DFT results

- diamond (C) with 10^19 cm⁻³ of boron incorporated during growth at 1300 °C: our DFT code (r2SCAN) (remark: an upper limit) log10 of the compensating charge per cm³ 12
- GaAs:Be (30% GaSb, [Be] = 10^18.5 cm⁻³, growth temperature 600 °C, anion share 0.5): our DFT code (r2SCAN) (remark: an upper limit) log10 of the compensating charge per cm³ 12
- Al-doped Ge (10^20.07 cm⁻³) grown at 850 °C: VASP (PBEsol) (remark: an upper limit) log10 of the compensating charge per cm³ 12
- InP with 10^15.4 magnesium dopant atoms per cubic centimetre, synthesized at 600 °C with the anion share set to 0.7: HSE (33% exact exchange) defect energies in mass action (remark: an upper limit) log10 of the compensating charge per cm³ 12
- WS2, doped with 10^20.7 cm⁻³ Ta, grown at 600 °C with anion share 0.7 and 10^−3.5 bar of hydrogen, annealed at 425 °C: VASP (PBEsol) (remark: hydrogen from H2 or its compound with the anion, whichever gives it the lower chemical potential; an upper limit) log10 of the compensating charge per cm³ 12
- crystal of CuGaO$_{2}$ grown at anion share 0, copper share 1 and a temperature of 630 °C, with magnesium doping of 10^20.7 per cm³: VASP (PBEsol) (remark: an upper limit) log10 of the compensating charge per cm³ 12
- zinc-doped GaAs with a dopant concentration of 10^17 cm⁻³, annealed at 475 °C after growth at 475 °C, an anion share of 0.33 and a hydrogen partial pressure of 10^−1 bar: HSE (33% exact exchange) defect energies in mass action (remark: an upper limit) log10 of the compensating charge per cm³ 12
- GaSb with 40% AlSb, doped with 10^18.9 cm⁻³ Zn, grown at 440 °C with anion share 0.5 and 10^−3 bar of hydrogen, annealed at 350 °C: HSE (33% exact exchange) defect energies in mass action (remark: an upper limit) log10 of the compensating charge per cm³ 12
- 4H-SiC, doped with 10^18.3 cm⁻³ Al and 10^19 cm⁻³ Ge, grown at 1350 °C with anion share 1 and 10^−1 bar of hydrogen: our DFT code (r2SCAN) (remark: hydrogen from H2 or its compound with the anion, whichever gives it the lower chemical potential; an upper limit) log10 of the compensating charge per cm³ 12
- SnSe with 10^16 potassium dopant atoms per cubic centimetre, synthesized at 320 °C with the anion share set to 1: HSE (33% exact exchange) defect energies in mass action (remark: an upper limit) log10 of the compensating charge per cm³ 12
- SnS–SnSe alloy (10% SnSe) doped with Li to 10^19.42 cm⁻³, grown at 200 °C, anion share 1 and a hydrogen partial pressure of 10^−1.5 bar, with a post-growth anneal at 200 °C: our DFT code (r2SCAN) (remark: hydrogen from H2 or its compound with the anion, whichever gives it the lower chemical potential; an upper limit) log10 of the compensating charge per cm³ 12
- Si, doped with 10^18.8 cm⁻³ Ga, grown at 950 °C: HSE (25% exact exchange in Si, 33% in Ge) defect energies in mass action (remark: an upper limit) log10 of the compensating charge per cm³ 12
- germanium alloyed with 50% silicon and grown at 600 °C with 10^19.8 gallium atoms per cubic centimeter: HSE (25% exact exchange in Si, 33% in Ge) defect energies with mass action (remark: an upper limit) log10 of the compensating charge per cm³ 12
- WSe2, doped with 10^19.7 cm⁻³ Ta, grown at 600 °C with anion share 0.3: VASP (PBEsol with hybrid band edges) (remark: an upper limit) log10 of the compensating charge per cm³ 12
- silicon alloyed with 5% germanium and grown at 700 °C with 10^18.5 gallium atoms per cubic centimeter: VASP (PBEsol) (remark: an upper limit) log10 of the compensating charge per cm³ 12
- BAs with 10^18.95 beryllium dopant atoms per cubic centimetre, synthesized at 900 °C with the anion share set to 0.25: our DFT code (r2SCAN) (remark: an upper limit) log10 of the compensating charge per cm³ 12
- germanium alloyed with 10% silicon and grown at 800 °C with 10^19.25 gallium atoms per cubic centimeter: VASP (PBEsol) (remark: an upper limit) log10 of the compensating charge per cm³ 12
- CuI with 10^16 lithium dopant atoms per cubic centimetre, synthesized at 150 °C with the anion share set to 0.8: HSE (33% exact exchange) defect energies in mass action (remark: an upper limit) log10 of the compensating charge per cm³ 12
- SnSe with 10^15 silver dopant atoms per cubic centimetre, synthesized at 300 °C with the anion share set to 1: VASP (PBEsol) (remark: an upper limit) log10 of the compensating charge per cm³ 12
- SnS with 10^18.4 sodium dopant atoms per cubic centimetre, synthesized at 300 °C with the anion share set to 1: VASP (PBEsol with hybrid band edges) (remark: an upper limit) log10 of the compensating charge per cm³ 12
- GaAs–GaSb alloy (8% GaSb) doped with Zn to 10^16.1 cm⁻³, grown at 500 °C, anion share 0.2 and a hydrogen partial pressure of 10^−1 bar, with a post-growth anneal at 400 °C: VASP (PBEsol with hybrid band edges) (remark: an upper limit) log10 of the compensating charge per cm³ 12
- GaAs with 10^18.1 zinc dopant atoms per cubic centimetre, synthesized at 600 °C with the anion share set to 0.55: our DFT code (r2SCAN) (remark: an upper limit) log10 of the compensating charge per cm³ 12
- BAs–BP alloy (25% BP) doped with Ge to 10^16.7 cm⁻³, grown at 825 °C, anion share 0 and a hydrogen partial pressure of 10^0 bar, with a post-growth anneal at 600 °C: our DFT code (r2SCAN) (remark: an upper limit) log10 of the compensating charge per cm³ 12
- Cu$_{2}$O with 10^16.6 strontium dopant atoms per cubic centimetre, synthesized at 620 °C with the anion share set to 0.8: VASP (PBEsol with hybrid band edges) log10 of the compensating charge per cm³ 18.14